Computed values

Within DFT (r2SCAN), Rb2N2F in C2/m is found to have a hole mass (at 2° from a) of 0.72 m_e, a hole mass (along b) of 2.2 m_e and a hole mass (at 2° from the normal to the ab plane) of 37 m_e.

F6 Mn1 Ra2 in P$\bar{3}$m1, #164 was studied in r²SCAN+U, where its mean electron mass equals 0.41 m_e.

Within DFT (r2SCAN), Ir1 Rh5 Zr4 in C2/m, #12 is found to have a wavelength (dip in reflectance) of 490 nm and a reflectance (dip in reflectance) of 49 %.

Within r²SCAN+rVV10, CuC$_5$O$_2$N$_2$H$_3$Br in Pmc2$_1$, #26 is found to have a permittivity at 633 nm (ε1) of 3.7 and a permittivity at 633 nm (ε2) of 0.82.

Within r²SCAN+U, Ba1 Mn2 O3 in Immm, #71 is found to have a mean Bader basin volume (Ba) of 22.3 Å³, a mean Bader basin volume (Mn) of 10.8 Å³ and a mean Bader basin volume (O) of 13.8 Å³.

Within DFT (r2SCAN), Cr1 S2 Tl1 in R3m, #160 is found to have a mean electron mass of 0.50 m_e.

Al3 Ir2 Sr2 in C2/m, #12 was studied in DFT (r2SCAN), where its permittivity at 633 nm (ε1) equals -3.2 and its permittivity at 633 nm (ε2) equals 9.9.

Within hybrid DFT (HSE06), Al2 Ba1 O8 Ti2 in P$\bar{3}$, #147 is found to have a computed band gap of 6.57 eV.

Ge1 Rh6 V5 in Immm, #71 was studied in DFT (r2SCAN), where its plasma frequency equals 2.06 eV, its rms Fermi velocity equals 2.62 ×10⁵ m/s, its resistivity times mean free path equals 32.9 ×10⁻¹⁶ Ω m², its lowest plasma frequency equals 1.40 eV, its highest plasma frequency equals 2.42 eV and its resistivity times mean free path along best axis equals 23.2 ×10⁻¹⁶ Ω m².

Within r²SCAN+rVV10 shifted to the HSE06 gap, NaGeSe2 in P2/m is found to have a refractive index at long wavelengths of 2.44, an electronic permittivity of 5.98, a refractive index at 589 nm of 2.65, a birefringence at long wavelengths of 0.205, a birefringence at 589 nm of 0.237 and an onset of direct absorption at 1 per μm of 1.58 eV.

Within DFT (r2SCAN), Au2 Pd3 Pt2 in P$\bar{1}$, #2 is found to have a resistivity times mean free path along worst axis of 11.9 ×10⁻¹⁶ Ω m² and a spin polarisation of current of 21 %.

Mn4AlSnC2 in P-6m2 was studied in DFT (r2SCAN), where its field gradient Vzz (Al) equals -2.80 ×10²¹ V/m², its field gradient's asymmetry (Al) equals 0.00, its quadrupole coupling size (Al) equals 9.92 MHz, its highest NQR line (Al) equals 2.98 MHz, its field gradient Vzz (Sn) equals -14.9 ×10²¹ V/m² and its field gradient's asymmetry (Sn) equals 0.00.

La1 Pd2 Si1 in Cmcm, #63 was studied in DFT (r2SCAN), where its field gradient Vzz (La) equals -4.31 ×10²¹ V/m², its field gradient's asymmetry (La) equals 0.47, its quadrupole coupling size (La) equals 21.5 MHz, its highest NQR line (La) equals 4.49 MHz, its field gradient Vzz (Si) equals -0.33 ×10²¹ V/m² and its field gradient's asymmetry (Si) equals 0.94.

TlMnGeCl6 in P312 was studied in r²SCAN+U+rVV10, where its field gradient Vzz (Ge) equals 0.048 ×10²¹ V/m², its field gradient's asymmetry (Ge) equals 0.01, its quadrupole coupling size (Ge) equals 0.227 MHz, its highest NQR line (Ge) equals 0.038 MHz, its field gradient Vzz (Cl) equals 12.0 ×10²¹ V/m² and its field gradient's asymmetry (Cl) equals 0.79.

Within r²SCAN+U, Cu1 Ga1 Mn1 O4 in P4$_1$22, #91 is found to have an other spins edge below the valence band top of 0.35 eV and an other spins edge above the conduction band bottom of 1.26 eV.

Within DFT (r2SCAN), Ge1 Ir5 Sc2 Si2 in P4/mbm, #127 is found to have a permittivity at 633 nm (ε1) of 9.6 and a permittivity at 633 nm (ε2) of 14.

Within DFT (r2SCAN), Bi1 Cs3 O9 Pa2 in P$\bar{3}$m1, #164 is found to have a computed band gap of 1.69 eV.

As1 C2 S3 Sc6 in C2/m, #12 was studied in DFT (r2SCAN), where its field gradient Vzz (C) equals -0.41 ×10²¹ V/m², its field gradient's asymmetry (C) equals 0.26, its field gradient Vzz (As) equals 0.68 ×10²¹ V/m², its field gradient's asymmetry (As) equals 0.17, its quadrupole coupling size (As) equals 5.11 MHz and its highest NQR line (As) equals 2.57 MHz.

Within DFT (r2SCAN), Cs6SrCl8 in R-3 is found to have a r2SCAN gap without the coupling of 5.46 eV.

Within r²SCAN+U, La11 O26 V4 in P$\bar{1}$, #2 is found to have a bulk over shear modulus of 2.31, a longitudinal sound speed of 5.22 km/s, a transverse sound speed of 2.74 km/s, a mean sound speed of 3.06 km/s, a Debye temperature of 361 K and a minimum lattice thermal conductivity of 0.94 W/(m K).

C6 Nb2 Sc3 W1 in C2/m, #12 was studied in DFT (r2SCAN), where its mean interband ε2 from 800 to 2500 nm equals 14.

Ag3 F8 Si1 in C222, #21 was studied in DFT (r2SCAN), where its states at the Fermi level per eV per atom of its element (Ag 4d) equals 1.08, its states at the Fermi level per eV per atom of its element (Si 3p) equals 0.002 and its states at the Fermi level per eV per atom of its element (F 2p) equals 0.17.

V6Au2CN in P4/mmm was studied in DFT (r2SCAN), where its field gradient Vzz (C) equals -0.14 ×10²¹ V/m², its field gradient's asymmetry (C) equals 0.15, its field gradient Vzz (N) equals -0.29 ×10²¹ V/m², its field gradient's asymmetry (N) equals 0.33, its quadrupole coupling size (N) equals 0.141 MHz and its highest NQR line (N) equals 0.118 MHz.

Cr2 Na3 S6 Ti1 in C2/m, #12 was studied in DFT (r2SCAN), where its hole mass (along b) equals 2.8 m_e and its hole mass (at 3° from a) equals 45 m_e.